Computed values

| Compound | Space group | Case | Theory | Remark | Transverse ordinary magnetoresistance Δρ/ρ_0 (three-axis mean, B × mean free path = 100 T·nm) [%] | Transverse ordinary magnetoresistance Δρ/ρ_0 (three-axis mean, B × mean free path = 1000 T·nm) [%] | Longitudinal orbital magnetoresistance Δρ/ρ at Bℓ = 100 T nm, averaged over three axes [%] | Longitudinal orbital magnetoresistance Δρ/ρ at Bℓ = 1000 T nm, averaged over three axes [%] |
|---|---|---|---|---|---|---|---|---|
| LaMgAg | P-62m | r2SCAN structure | LAK + Boltzmann transport with a constant mean free path | not checked against measurements | 2.2 | 64 | 1.2 | 24 |
| CaAu4Cd2 | I4/mmm | r2SCAN structure | HSE06 + Boltzmann transport with a constant mean free path | not checked against measurements | 3.8 | 70 | 2.5 | 30 |
| YRuGa3 | Pm-3m | r2SCAN structure | r2SCAN + SOC + Boltzmann transport with a constant mean free path | not checked against measurements | 2.0 | 46 | 0.67 | 11 |
| CoWP | Pnma, #62 | at the r2SCAN equilibrium geometry, lattice constants ordered b < a < c | r2SCAN + Boltzmann transport with a constant mean free path | not checked against measurements | 2.1 | 49 | 0.86 | 16 |
| In2IrLa | Cmcm, #63 | DFT-r2SCAN optimised structure, a_0 < c_0 < b_0 | PBEsol + Boltzmann transport with a constant mean free path | not checked against measurements | 1.6 | 41 | 0.63 | 16 |
| parkerite (Bi2Ni3S2) | - | structure relaxed with r2SCAN, axes chosen so that a > b > c | HSE06 + Boltzmann transport with a constant mean free path | not checked against measurements | 1.3 | 41 | 0.77 | 17 |
| B2 RhMg | - | r2SCAN-optimized geometry | r2SCAN + SOC + Boltzmann transport with a constant mean free path | not checked against measurements | 0.33 | 17 | 0.050 | 1.9 |
| Al2BaGe2 | I4/mmm, #139 | r2SCAN-optimized geometry | HSE06 + Boltzmann transport with a constant mean free path | not checked against measurements | 3.4 | 92 | 0.60 | 8.6 |
| Al2Nb3N | P4132, #213 | r2SCAN-optimized geometry | r2SCAN + SOC + Boltzmann transport with a constant mean free path | not checked against measurements | 6.4 | 150 | 3.2 | 37 |
| D022 Ni3Ta | - | r2SCAN-optimized geometry | HSE06 + Boltzmann transport with a constant mean free path | not checked against measurements | 0.19 | 12 | 0.15 | 10 |
| IrTe2 | P-3m1 | r2SCAN structure | LAK + Boltzmann transport with a constant mean free path | not checked against measurements; without dispersion, so weakly bound layers or chains may lie too far apart | 0.72 | 24 | 0.61 | 27 |
| AgCa | Cmcm, #63 | DFT-r2SCAN optimised structure, a_0 < c_0 < b_0 | PBEsol + Boltzmann transport with a constant mean free path | not checked against measurements | 1.4 | 37 | 0.56 | 14 |
| ThCr2Si2-type SrPd2Sb2 | I4/mmm | r2SCAN structure | r2SCAN + Boltzmann transport with a constant mean free path | not checked against measurements | 0.78 | 23 | 0.22 | 8.1 |
| CsCl-type RuHf | - | r2SCAN-optimized geometry | r2SCAN + SOC + Boltzmann transport with a constant mean free path | not checked against measurements | 1.1 | 45 | 0.042 | 0.72 |
| Al8Cu4Ca | I4/mmm, #139 | r2SCAN-optimized geometry | HSE06 + Boltzmann transport with a constant mean free path | not checked against measurements | 4.0 | 90 | 1.6 | 19 |
| Rh2As | Fm-3m | r2SCAN structure | r2SCAN + Boltzmann transport with a constant mean free path | not checked against measurements | 0.29 | 14 | 0.077 | 2.0 |